Computed values

| crystal | system | method | remark | result |
|---|---|---|---|---|
| hydrogen-passivated silicon (110) surface outside the reaction site | reaction SiH3Cl(g) → SiH2Cl* + H* (dissociative adsorption) at two top atoms that surface each other across a trough (bare Si and bare Si), lateral cell area of 1.25 nm² | transition-state theory on r2SCAN+rVV10 | this method missed its lab check on barriers | decadic logarithm of the rate per available site in 1/s, from the gas phase over the barrier, at 1 Torr and 400 °C 2.8; decadic logarithm of the rate per available site in 1/s, from the gas phase over the barrier, at 1 Torr and 600 °C 2.8; decadic logarithm of the rate per available site in 1/s, from the gas phase over the barrier, at 1 Torr and 800 °C 2.8; decadic logarithm of the rate per available site in 1/s, from the gas phase over the barrier, at 1 Torr and 1000 °C 2.9; log10 of the surface reaction rate constant in s⁻¹, starting from the adsorbed state, at 400 °C 10.9; log10 of the surface reaction rate constant in s⁻¹, starting from the adsorbed state, at 600 °C 11.1 |
| α-quartz SiO2(10-10) with 7.6 vicinal silanols per nm² | etch step (*O)3Si(OH) + HF(g) → (*O)3SiF + H2O(g) (HF replacing OH), 1.31 nm² slab model | transition-state theory on HSE06-D3(BJ)//r2SCAN+rVV10 with a ωB97M-V cluster correction | r2SCAN+rVV10 missed its lab check on barriers | log base 10 of the number of barrier crossings per second per open site from the gas at 25 °C and 1 Torr -9.2; log base 10 of the number of barrier crossings per second per open site from the gas at 250 °C and 1 Torr -4.3; log base 10 of the number of barrier crossings per second per open site from the gas at 600 °C and 1 Torr -1.7; log10 k (k in s⁻¹, reaction from the adsorbed state, 25 °C) -8.5; log10 k (k in s⁻¹, reaction from the adsorbed state, 250 °C) 0.5; log10 k (k in s⁻¹, reaction from the adsorbed state, 600 °C) 5.3 |
| clean Ge-terminated Si(001)-(2×1) | reaction Ge2H6(g) → GeH3* + GeH3* (dissociative adsorption; the two halves go to facing atoms of two dimer rows) at whichever two nearby dimer atoms give the lowest path (bare Ge and bare Ge), lateral cell area of 2.36 nm² | transition-state theory on rev-vdW-DF2//r2SCAN+rVV10 | r2SCAN+rVV10 missed its lab check on barriers | decadic logarithm of the rate per available site in 1/s, from the gas phase over the barrier, at 1 Torr and 400 °C 0.2; decadic logarithm of the rate per available site in 1/s, from the gas phase over the barrier, at 1 Torr and 600 °C 0.6; decadic logarithm of the rate per available site in 1/s, from the gas phase over the barrier, at 1 Torr and 800 °C 0.9; decadic logarithm of the rate per available site in 1/s, from the gas phase over the barrier, at 1 Torr and 1000 °C 1.1; log10 of the surface reaction rate constant in s⁻¹, starting from the adsorbed state, at 400 °C 7.4; log10 of the surface reaction rate constant in s⁻¹, starting from the adsorbed state, at 600 °C 8.5 |